First-principles data

r2SCAN gives the polar Pca2₁ phase of ZrO2 with 12.5 cat.% In and 12.5 cat.% Ta (zero stress, single Zr24In4Ta4O64 SQS, single domain, axis 1 ∥ long axis, axis 3 ∥ P (fluorite reference)) (remark: not checked against measurements) a C44 of 82 GPa, a C55 of 72 GPa and a C66 of 111 GPa.
DD-RSH-CAM gives a Li-for-Si substitution (LiSi) in quartz (silicon dioxide) (P3_221, trigonal) (remark: the host's gap may be too wide) a charge-state transition level (−2/−3) referenced to the VBM of 7.06 eV and a charge-state transition level (−2/−3) under the CBM of 3.87 eV.
transition-state theory on HSE06-D3(BJ)//r2SCAN+rVV10 predicts that RuO4 adsorbed on (0001) face of 4H-SiC with a single OH on every outermost silicon (0.98 nm² supercell, gas pressure 10 Pa) (remark: not checked against measurements; an electron probably moves on adsorption; on the hexagonally stacked one of this polytype's two terraces) has a log10 θ_mol,eq (fractional, non-reactive) at 250 °C of -8.1.
r2SCAN+rVV10 predicts that the reaction Ga(CH3)3(g) → Ga(CH3)2* + CH3* (dissociative adsorption; Ga(CH3)2 goes to the N atom and CH3 to the Al atom) at two bonded surface atoms (bare Al and bare N) on clean (10-10) surface of GaN (slab model with a 1.32 nm² lateral cell) has a length of the newly formed Ga-N bond in the product of 1.92 Å and a length of the newly formed C-Al bond in the product of 1.98 Å.
ωB97M-V/SMD//B3LYP-D4 gives the intermediate in the aqueous oxidation of the Si-Ge bond of SiH3-GeH3 (a cluster model of SiGe) by H2O2 (3 further explicit waters, etchant at 1 mol/L, multistep oxidation; at this point: adduct) a Si–Ge(leaving group) Wiberg bond index of 0.94, an intrinsic atomic orbital partial charge on the central silicon atom of 0.54 e, a partial charge on the leaving germanium from intrinsic atomic orbital analysis of 0.16 e and a Si-O WBO (newly formed bond) of 0.27.
HSE06 predicts that an O vacancy near the SiO2/Si3N4 interface (2-coordinated site (all Si) in amorphous SiO2, 4.1 Å away from interface 2) (remark: one site in one model; this method missed its lab check) has an isotropic 29Si hyperfine parameter at the most spin-polarized atom in charge state +1 of -1155.3 MHz.
r2SCAN on PBEsol geometries predicts that randomly placed interstitial C atoms in RuAl (Pm-3m) (11.8 per 100 lattice sites) has an estimated relative weight of Ru states in the Fermi-level PDOS of 87 %, an estimated relative weight of Al states in the Fermi-level PDOS of 4 % and an estimated relative weight of C states in the Fermi-level PDOS of 9 %.
r2SCAN+rVV10 predicts that a free-standing (001) film of 6 cation layers cut from antipolar orthorhombic (Pbca) ZrO2 (indexed on a 10.1 × 5.3 × 5.1 Å cell, at -1.5% biaxial strain, bare) (remark: the same calculation in HSE06 missed its lab check; the k-mesh can miss a band edge) has an IE from the bulk valence band edge (two-face mean) of 7.16 eV.
transition-state theory on PBE0-D3(BJ) gives the gas-phase reaction V(NHtBu)4 → V(NH2)(NHtBu)3 + Me2C=CH2 (remark: not checked against measurements) a log10(k∞/s⁻¹) at 200 °C of -17.4, a log10(k∞/s⁻¹) at 300 °C of -12.0 and a log10(k∞/s⁻¹) at 400 °C of -8.2.
HSE06 gives a N–Li defect pair (NO–LiZn) in monoclinic indium gallium zinc oxide (InGaZnO4) (P2/m, monoclinic) (Ga and Zn ordered in rows, charge +3, spin 1/2, on the O site with 2 Ga and 2 Zn at a mean 1.99 Å, about C1 symmetry, nucleus: Ga with 5 O at 1.84 to 2.11 Å, 2.67 Å from the atom with the most spin) (remark: the isotropic part lacks core polarization) a principal value of A(⁶⁹Ga) closest to zero of 49.5 MHz, a middle principal value of A(⁶⁹Ga) by magnitude of 51.5 MHz and a largest-magnitude principal value of the ⁶⁹Ga hyperfine tensor of 61.3 MHz.
DLPNO-CCSD(T)/CBS//B3LYP-D4 plus ωB97M-V/SMD solvation with no outer waters predicts that the aqueous equilibrium [AsO2(OH)2]⁻ + C3H4O4 ⇌ [As(C3H2O4)(OH)4]⁻ (ligand, in any protonation state: malonate) (remark: not checked against measurements, and ωB97M-V/SMD's mean absolute error on binding constants is 8.1 log units) has a decimal logarithm of the equilibrium constant K at 25 °C of -6.6.
HSE06-D3//r2SCAN+rVV10 gives HfCl4 adsorbate on an AlN(10-10) slab whose top Al each carry one F and whose top N each carry one H (molecular adsorption, coverage 1.08 nm⁻²) (remark: not checked against measurements) an E_slab+ads − E_slab − E_ads,free of -1.49 eV.
ωB97X-D3(BJ) gives ScBr3 + SiH2Cl2 → ScBr2Cl + SiH2BrCl (gas-phase ligand exchange) a Sc–Br bond distance (reacting bond, first reactant) of 2.41 Å, a Mayer bond order (MBO) of the reactive Sc–Br bond in the first reactant of 1.12, a Hirshfeld charge q_Sc in reactant 1 of 0.59 e, a length of the reacting Si–Cl bond in the second reactant of 2.04 Å, a Mayer bond order (MBO) of the reactive Si–Cl bond in the second reactant of 1.18 and a silicon partial charge in reactant 2 (Hirshfeld scheme) of 0.35 e.
ωB97M-V/SMD//B3LYP-D4 gives the aqueous-phase oxidation of Si(GeH3)(OH)2-GeH3 (a model cluster for SiGe) with H2O2 at the Si-Ge bond (stepwise oxidation mechanism, 3 additional explicit waters, etchant concentration 1 mol/L) (remark: this method missed its lab check) a relative electronic energy of the pre-reactive complex (separated reactants set to zero) of -42.6 kJ mol⁻¹, a TS1 electronic energy relative to infinitely separated reactants (Si-O bond forming, H transferring) of 15.6 kJ mol⁻¹, an E_el(adduct intermediate) − E_el(separated reactants) of 9.9 kJ mol⁻¹, an electronic energy of the second transition state relative to the separated reactants (Ge-O forms, Si-Ge breaks, O-O breaks and 2 H transfers) of 35.3 kJ/mol and a ΔE_elec of the product complex vs. separated reactants of -518.5 kJ mol⁻¹.
r2SCAN gives Hf-doped In2O3 (Ia-3, 9.5×10²⁰ cm⁻³, 3.12% of In sites substituted) (neutral dopant in a periodic supercell, site coordinated by 6 O, undoped r2SCAN lattice parameters, site symmetry 2, without SOC) (remark: the same calculation in HSE06 missed its lab check; another form is close in energy, and other methods may prefer it) a Fermi level with the valence band maximum set to zero of 2.893 eV, an increase in the optical absorption threshold energy of 1.259 eV, an optical m* for n-type carriers of 0.398 m_0 and a plasma energy E_p without background dielectric screening of 1.82 eV.
r2SCAN predicts that an O atom (bonded to 2 In and 2 Zn at 1.90 to 2.21 Å) in In-Zn-O in the amorphous phase (In:Zn at. ratio 1:1) (melt-quench model no. 1, without defects) (remark: such values missed their lab check; a learned potential made the glass) has a C_Q (e²qQ/h) of ¹⁷O of 2.76 MHz and a η (EFG) of 0.68.
PBEsol on HSE06 geometries gives a H–vacancy defect pair (H_i–V_In) in bixbyite indium sesquioxide (Ia-3, cubic) (charge -1, spin 1/2, on the In site with 6 O at a mean 2.19 Å, about C1 symmetry, nucleus: In with 6 O at 2.06 to 2.29 Å, 2.29 Å from the atom with the most spin) (remark: this charge is never the stable one; the isotropic part lacks core polarization) an isotropic part of the ¹¹⁵In hyperfine interaction of -70.0 MHz and a ¹¹⁵In anisotropic HF coupling A_aniso (A∥ = A_iso + 2A_aniso) of -1.91 MHz.
rev-vdW-DF2//r2SCAN+rVV10 predicts that HF adsorbed on amorphous HfO2 with 6.7 F per nm² (coverage 0.84 per nm², reacted: split into F (on Hf) and H (on O), 1 F-H bond opened) (remark: not checked against measurements; one small patch, and a learned potential made the glass; the surface is metastable, as it has a lower form; other products may be lower) has an adsorption energy with surface reaction, referenced to the gas-phase molecule (exothermic negative) of -1.28 eV.
r2SCAN ΔSCF on r2SCAN+rVV10 geometries gives a W atom (bonded to 6 C) of intact adsorbed W(CO)6 on pristine α-Al2O3(0001) (surface concentration Γ = 0.73 nm⁻²) (remark: its lab check passed, but had no case like this; its calibration, in a metal, may not carry over; less sure, as electrons probably drifted into a level that the hole pulls down; less sure for a transition metal in a compound) a W 4f7/2 core-electron binding energy (CEBE) from the adsorbate-free substrate's vacuum level on a scale anchored to one measured line of 39.00 eV.
transition-state theory on r2SCAN+rVV10 gives the reaction Si-N + HF → Si-F + H-N of one molecule with one Si-N bond in amorphous SiCN:H dielectric whose H atomic fraction is 21% (represented by Si46N32C26H28) (for a single 1.81 Å bond selected for its low transition-state energy, attacked Si coordinated by 2 N and 2 C, leaving N by 3 Si at 95° and 130° to that bond) (remark: not checked against measurements; the glass is a bond-switching model; this glass's gap and easiest reactions may be those of defects; may be several orders of magnitude too high; the highest of 2 saddles; no tunnelling or back reaction) a log10 of the rate constant in s⁻¹ from the pre-reaction complex at 25 °C of 9.6 and a common logarithm of the rate per bond in s⁻¹ at sorption equilibrium with 1 bar of gas at 25 °C of 7.4.
harmonic transition-state theory on RPBE//rev-vdW-DF2 predicts that the reaction CN* → C* + N* on Mo/N-terminated β-Mo2N(001) (remark: a lower path, on which other bonds change too, may exist) has a log10 k_f(200 °C) in s⁻¹ of -6.7, a log10 k_f(300 °C) in s⁻¹ of -3.2, a log10 k_f(400 °C) in s⁻¹ of -0.8 and a common logarithm of the rate constant of the back reaction in s⁻¹ per site, at 300 °C and unit coverages of -10.8.
r2SCAN predicts that an O atom (neighbours Zn at 1.95 Å (which has 4 O), Ga at 2.14 Å (5 O), In at 2.19 Å (6 O), In at 2.24 Å (6 O); H at 2.24 Å; 2.24 Å from the defect) at interstitial H (charge 0; as H on metal; nearest metals Zn at 1.7 Å, In at 2.6 Å, In at 2.7 Å, Zn at 3.0 Å and Ga at 3.0 Å) in amorphous In-Ga-Zn-O (In:Ga:Zn = 3:1:2) (remark: a learned potential made the glass; the structure isn't a minimum in HSE06; this form is never the stable one in HSE06) has a s-orbital spin population in the atom's PAW sphere of 0.004 electrons and a l = 1 projected spin population in the atom's PAW augmentation sphere of 0.085 electrons.
PBE0-D3(BJ) gives the gas-phase reaction SbH2(tBu) → SbH + isobutane (remark: not checked against measurements) a reaction enthalpy ΔH_r at T = 298 K of 65.7 kJ mol⁻¹ and a ΔrS(298 K, 1 bar) of 138 J/(mol K).
RPBE on rescaled r2SCAN geometries gives a freestanding 1.1 nm thick membrane with (111) surface orientation, made of cubic titanium mononitride (TiN) (Fm-3m, cubic) (9-layer slab, Ti-terminated on both sides) a density of states at the Fermi level of 0.752 states/(eV atom).
ωB97M-V//r2SCAN+rVV10 gives HF adsorbed on hydroxylated wurtzite ZnO(0001) with 5.6 bridging OH per nm² (coverage 0.92 per nm², reacted: split into F (on Zn) and H (on O), 1 F-H bond opened) (remark: not checked against measurements; the slab has an unscreened polarization field; other products may be lower) an adsorption energy with surface reaction, referenced to the gas-phase molecule (exothermic negative) of -1.60 eV.
optB88-vdW//rev-vdW-DF2 predicts that AlH2F/Ir(111) (remark: the same calculation in rev-vdW-DF2 missed its lab check on binding energies; a bond is so stretched that an adsorbate may be little more than its pieces) has an adsorption Gibbs free energy ΔG_ads(T, p) at T = 200 °C and p = 10 Pa, harmonic approximation of -2.58 eV, an adsorption Gibbs free energy ΔG_ads(T, p) at T = 300 °C and p = 10 Pa, harmonic approximation of -2.33 eV and an adsorption Gibbs free energy ΔG_ads(T, p) at T = 400 °C and p = 10 Pa, harmonic approximation of -2.08 eV.
r2SCAN gives interstitial N at the Σ7 (321)[-111] symmetric tilt grain boundary in CsCl-type NiAl (solute coverage of one atom per 0.92 nm²) (remark: not checked against measurements) a Rice-Wang embrittlement energy per solute atom, signed negative for embrittlers and positive for cohesion enhancers, solute at its lowest-energy site on either fracture surface of -0.61 eV, a work of separation with solute minus that without, per area (solute at the most stable site of either fracture surface) of -0.11 J m⁻² and an E_seg^FS (interstitial in bulk NiAl → lowest-energy site on either fracture surface, negative = bound) of -1.76 eV.
RPBE//rev-vdW-DF2 gives CHC(ads) on θ-phase CuAl2(001), Al termination (slab area 1.46 × 10⁻¹⁴ cm² per cell) (remark: not checked against measurements; the surface itself rearranges; may be far too high, as forms that rebuild the surface were set aside) a mean energy of formation per adsorbate from CH4(g) and H2(g) at 8.2 per nm² of 4.17 eV and a mean energy of formation per adsorbate from CH4(g) and H2(g) at 9.6 per nm² of 4.26 eV.
r2SCAN gives a Ga atom (neighbours O at 1.83, 1.84 and 1.87 Å; nearest metal In at 2.95 Å; 1.89 Å from the defect) with the most spin in its sphere at an O vacancy holding one H (charge 0; as H on metal; the missing O was bonded to 1 In and 2 Ga; nearest metals Ga at 1.9 Å, In at 1.9 Å, Ga at 2.1 Å, Ga at 3.1 Å and Ga at 3.6 Å) in amorphous In-Ga-Zn-O (In:Ga:Zn = 2:3:1) (remark: a learned potential made the glass; this form is never the stable one in HSE06) a s-orbital spin population in the atom's PAW sphere of 0.089 electrons, a l = 1 projected spin population in the atom's PAW augmentation sphere of 0.092 electrons and a d component of the site-projected spin magnetisation (PAW sphere) of 0.007 electrons.
harmonic transition-state theory on rev-vdW-DF2 gives the surface reaction CH3CH* → CH3C* + H* on the Si-terminated PtSi(011) surface (axes b < a < c) (remark: this method missed its lab check on barriers; the surface itself rearranges) a common logarithm of the rate constant of the back reaction in s⁻¹ per site, at 300 °C and unit coverages of 2.7.
ωB97M-V//ωB97X-D3(BJ) predicts that gaseous AlMePh (name: methyl(phenyl)aluminium) has a root-mean-square orbital radius r_rms of the excess electron (relaxed anion) of 2.1 Å.
PBEsol on HSE06 geometries predicts that a Ga-for-Hf substitution (GaHf) in monoclinic hafnium zirconate (HfZrO4) (Pc, monoclinic) (polar orthorhombic phase, Hf and Zr in alternate (001) planes, charge 0, spin 1/2, about C1 symmetry, nucleus: O with 2 Hf at 2.02 to 2.23 Å and 1 Zr at 2.17 Å, 2.61 Å from the atom with the most spin) (remark: a lower, rearranged state exists) has a ¹⁷O A_iso of -9.42 MHz, a ¹⁷O anisotropic HFCC A_aniso (A∥ = A_iso + 2A_aniso) of -18.9 MHz, a ¹⁷O nuclear quadrupole coupling e²Qq/h of 1.74 MHz and a site spin magnetisation (Voronoi-cell integration) of 0.120 electrons.